Calculated properties

Al3P2Sb (P-4m2) was studied in HSE, where its calculated smallest direct gap equals 1.273 eV. Within r²SCAN, tetragonal NbPt₃Zn₂ (P4/mmm, tetragonal) is found to have a density of states within about 0.4 eV of the Fermi level of 0.358 states/eV per atom and a highest zone-centre vibration of the computed cell of 233.4 cm⁻¹. Within r²SCAN, tetragonal scheelite bismuth orthovanadate ((001) biaxial strain, ε = -1%) is found to have a strain normal to the (001) plane of 1.115 %. Within LDA, monoclinic Al₆C₃TeS₂ (C2, monoclinic) (remark: doubtful: it includes the strain energy of another functional's geometry) is found to have an energy of mixing from Al2CS and Al2CTe in the P-4m2 structure of 29.95 meV/atom. TaNb2Mo5 (I4/mmm) (-0.5% biaxial strain in the (001) plane) was studied in r²SCAN+SOC, where its volume equals 16.3 Å³ per atom. Within HSE, RhNi7 (Fm-3m) is found to have a density of states within about 0.2 eV of the Fermi level of 0.369 states/eV per atom, a spin polarisation near the Fermi level of -43.67 % and a largest spin moment on one atom of 1.144 μB. Within HSE, cubic MgRh₂In (Fm3̄m, cubic) (remark: without LO-TO splitting) is found to have a top optical phonon of 284 cm⁻¹. Within DD-RSH-CAM, cubic TiRhSb (F4̄3m, cubic) (lattice parameters set to TiRhBi values) is found to have a calculated smallest direct gap of 2.093 eV. Within PET-OMAD-S (machine-learned potential), MgCu4Sn (F-43m) (+2% biaxial strain in the (001) plane) (remark: without LO-TO splitting) is found to have a top optical phonon of 294 cm⁻¹. rhombohedral Hf₂Mo₃Cr (R3̄m, rhombohedral) was studied in WC, where its volume equals 16.9 Å³ per atom. cubic NbCu₅ (F4̄3m, cubic) was studied in r²SCAN+SOC (remark: doubtful: it includes the strain energy of another functional's geometry), where its energy of formation equals 0.11 eV per atom. Within PET-MAD-S 1.6 (machine-learned potential), triclinic Al₆N₂P₂SbAs (P1, triclinic) (remark: without LO-TO splitting) is found to have a top optical phonon of 671 cm⁻¹. 3R delafossite YCuO₂ was studied in GGA-PBEsol, where its lowest optical phonon at the zone centre (negative if imaginary) equals 123.4 cm⁻¹, its mean electronic relative permittivity equals 5.062, its long-wavelength refractive index (mean over directions) equals 2.250 and its birefringence (extraordinary less ordinary index) equals -0.136. ZrCdGa2 (P4/mmm) was studied in GGA-PBEsol, where its volume equals 17.8 Å³ per atom. Within PBEsol+SOC, rhombohedral Na₃MnH₆ (R3̄, rhombohedral) is found to have a net moment of 0.20 μB per atom. Within GGA-PBEsol, tetragonal LaYAgAl (P4mm, tetragonal) is found to have a resistivity times mean free path, ρλ (mean over directions) of 18.15 10⁻¹⁶ Ω m², a resistivity times mean free path, ρλ (in the basal plane) of 17.24 10⁻¹⁶ Ω m², a resistivity times mean free path, ρλ (along c) of 20.32 10⁻¹⁶ Ω m², a Poisson's ratio (Hill average) of 0.309, a longitudinal speed of sound in a polycrystal of 3.989 km/s and a transverse speed of sound in a polycrystal of 2.099 km/s. TaPt8 (I4/mmm) was studied in HSE, where its energy of formation equals -0.51 eV per atom. Within GGA-PBEsol, orthorhombic Cs₂SrI₃Cl (Immm, orthorhombic) is found to have an energy of formation of -1.92 eV per atom. orthorhombic MgZrTiO₅ (Cmc2₁, orthorhombic) (at 2 gigapascals) was studied in PET-OMat-S+D3(BJ) (machine-learned potential), where its volume equals 12.3 Å³ per atom. tetragonal RhPdZnAl (P4mm, tetragonal) (+3% strain along [110], no Poisson relaxation) was studied in HSE (remark: without LO-TO splitting), where its top optical phonon equals 321 cm⁻¹. orthorhombic Pt₃GeSi₂ (C222, orthorhombic) was studied in r²SCAN (remark: doubtful), where its density of states within about 0.2 eV of the Fermi level equals 0.384 states/eV per atom, its shear modulus (Hill average) equals 9.54 GPa, its Young's modulus (Hill average) equals 28.10 GPa, its Poisson's ratio (Hill average) equals 0.473, its longitudinal speed of sound in a polycrystal equals 3.869 km/s and its transverse speed of sound in a polycrystal equals 0.879 km/s. orthorhombic Ag₂Au₂TeSe (Cmm2, orthorhombic) was studied in rVV10 (remark: doubtful: the gap is so narrow that the bands may be inverted), where its hole mass (harmonic mean over directions) equals 0.281 m_e. orthorhombic B₅N₃Sb₂ (Imm2, orthorhombic) was studied in PET-OMAD-S (machine-learned potential), where its energy of formation equals -0.07 eV per atom. Within HSE, L12 ZrRh₃ (Pm3̄m, cubic) is found to have a lowest optical phonon at the zone centre (negative if imaginary) of 162.8 cm⁻¹.